Calculated properties

r²SCAN predicts that AgLiSb2Sr2 (P-6m2) has a theoretical density of 5.193 g/cm3, an average nearest-neighbor distance of 3.009 Å, a lattice constant a of 4.785 Å, a lattice constant c of 8.603 Å and a Sb-site bond length averaged over the 3 nearest neighbours of 2.763 Å.

r²SCAN gives AlBSb2 (Pmn21) a theoretical density of 4.998 g/cm3, an average nearest-neighbor distance of 2.384 Å, a lattice constant a of 3.976 Å, a unit-cell parameter b of 7.158 Å, a lattice constant c of 6.568 Å and a mean distance between the Sb site and its first-shell neighbors of 2.356 Å.

r²SCAN gives Ga2Al5P4As3 (R3m) a theoretical density of 3.443 g/cm3, an average nearest-neighbor distance of 2.390 Å, a lattice constant a of 3.930 Å, a lattice constant c of 67.40 Å and an As-site bond length averaged over the 4 nearest neighbours of 2.433 Å.

r²SCAN predicts that GaInSb2 (P-4m2) ((2+2) SL) has a theoretical density of 5.563 g/cm3, an average nearest-neighbor distance of 2.732 Å, a lattice constant a of 4.490 Å, a lattice constant c of 12.68 Å, an average bond length from In to its 4 closest atoms of 2.811 Å and an average bond length from Ga to its 4 closest atoms of 2.688 Å.

r²SCAN gives CSc2 (P63mc) a theoretical density of 3.159 g/cm3, an average nearest-neighbor distance of 2.278 Å, a lattice constant a of 3.326 Å, a lattice constant c of 11.18 Å and a C-site bond length averaged over the 6 nearest neighbours of 2.281 Å.

r²SCAN gives Be3CdS3Se (R3m) a theoretical density of 3.736 g/cm3, an average nearest-neighbor distance of 2.180 Å, a lattice constant a of 3.619 Å, a lattice constant c of 36.99 Å and a Cd-site bond length averaged over the 4 nearest neighbours of 2.535 Å.

r²SCAN gives TiNbRu4Rh2Al4 (C2/m) a theoretical density of 8.539 g/cm3, an average nearest-neighbor distance of 2.598 Å, a lattice constant a of 8.615 Å, a unit-cell parameter b of 6.146 Å, a lattice constant c of 6.666 Å and a β (conventional cell) of 108.8 degrees.

GGA-PBEsol gives LuO4P (P4/nbm) a theoretical density of 7.231 g/cm3, an average nearest-neighbor distance of 1.690 Å, a lattice constant a of 5.329 Å, a lattice constant c of 4.365 Å and a P-site bond length averaged over the 4 nearest neighbours of 1.562 Å. Experiment gives LuO4P (I41/amd) a density of 6.53 g/cm³.